an O vacancy with added 2 H near the interface of amorphous HfO2 on amorphous InGa3Zn2O8, 1.4 Å into the amorphous InGa3Zn2O8 from interface 1; DFT-r2SCAN (remark: one site in one model; includes a wider rearrangement of the stack; a lower structure may be missing; the passivant doesn't stay bonded at the defect; not checked against measurements); total energy gain from adding 2 free H atoms, charge state +2 throughout: 4.52 eV; binding energy against dissociation into 2 free H atoms (positive = bound), at E$_{F}$ = E$_{V}$ of amorphous InGa$_{3}$Zn$_{2}$O$_{8}$: 9.30 eV; total energy gain from adding 2 free H atoms, with the Fermi level in the middle of the gap of amorphous InGa$_{3}$Zn$_{2}$O$_{8}$: 7.59 eV; E$_{b}$ relative to 2 free H atoms (positive if bound), E$_{F}$ at the CBM of a-InGa$_{3}$Zn$_{2}$O$_{8}$: 5.88 eV
V_O + 2H defect close to the β-Ga$_{2}$O$_{3}$(-201)/amorphous Al$_{2}$O$_{3}$ interface, within non-crystalline Al$_{2}$O$_{3}$, 0.7 Å from interface no. 2; DFT-HSE06 (remark: one site in one model; not checked against measurements); binding energy (positive if bound) relative to 2 free H atoms (Fermi level at the CBM of β-Ga2O3): 3.88 eV
near-interface Si vacancy bearing 2 H atoms in the Si$_{4}$O$_{5}$N$_{2}$/Si(001) stack, 3.4 Å from interface 1 on the Si side; HISS (remark: one site in one model; a nearby site is lower; a lower state of another sort isn't counted; a broken-symmetry spin state; not checked against measurements); total energy gain from adding 2 free H atoms, charge state 0 throughout: 6.65 eV; energy released on binding 2 free H atoms, E$_{F}$ at mid-gap of Si: 6.65 eV
V_O + 2 H near the a-HfO$_{2}$/a-SiO$_{2}$ interface, within non-crystalline SiO$_{2}$, 1.5 Å from interface no. 1; DFT-r2SCAN (remark: one site in one model; the passivant doesn't stay bonded at the defect; includes a wider rearrangement of the stack; an unsure charge correction; its depth differs with its charge; not checked against measurements); binding energy against dissociation into 2 free H atoms (positive = bound), at E$_{F}$ = E$_{V}$ of amorphous HfO$_{2}$: 8.59 eV
V_N–2H complex near the Si$_{3}$N$_{4}$/Si(001) interface, within non-crystalline Si$_{3}$N$_{4}$, 0.3 Å from interface no. 1; DFT-HSE06 (remark: one site in one model; the carrier is trapped on other atoms nearby; the defect moves or rebonds away from this site; the passivant doesn't stay bonded at the defect; a nearby site is lower; a lower state of another sort isn't counted; includes a wider rearrangement of the stack; not checked against measurements); total energy gain from adding 2 free H atoms, charge state 0 throughout: 6.38 eV
V_N–2H complex near the interface of Si$_{3}$N$_{4}$ on the polar GaN faces, a-Si$_{3}$N$_{4}$/GaN(0001) Ga-face, interface 1, 5.1 Å into the a-Si$_{3}$N$_{4}$; HISS (remark: one site in one model; includes a wider rearrangement of the stack; the passivant doesn't stay bonded at the defect; not checked against measurements); total energy gain from adding 2 free H atoms, charge state +1 throughout: 5.42 eV; binding energy relative to 2 free H atoms (positive if bound), Fermi level at mid-gap of GaN: 5.68 eV; binding energy of 2 H atoms with respect to free atoms, positive for bound, Fermi level at the GaN conduction-band edge: 3.74 eV
V_O + 2 H near the a-Al$_{2}$O$_{3}$/a-SiO$_{2}$ interface, within non-crystalline Al$_{2}$O$_{3}$, 1.2 Å from interface no. 1; DFT-r2SCAN (remark: one site in one model; includes a wider rearrangement of the stack; an unsure charge correction; a lower structure may be missing; not checked against measurements); total energy gain from adding 2 free H atoms, charge state +2 throughout: 4.23 eV; total energy gain from adding 2 free H atoms, with the Fermi level in the middle of the gap of amorphous Al$_{2}$O$_{3}$: 4.23 eV
O vacancy decorated with 2 H atoms in the interfacial region of orthorhombic Hf$_{0.5}$Zr$_{0.5}$O$_{2}$(100) on amorphous SiO$_{2}$, at a depth of 0.7 Å in orthorhombic Hf$_{0.5}$Zr$_{0.5}$O$_{2}$, measured from interface 1; DFT-r2SCAN (remark: one site in one model; a lower state of another sort isn't counted; not checked against measurements); total energy gain from adding 2 free H atoms, charge state +2 throughout: 5.32 eV; binding energy (positive if bound) relative to 2 free H atoms (Fermi level at mid-gap of orthorhombic Hf0.5Zr0.5O2): 5.32 eV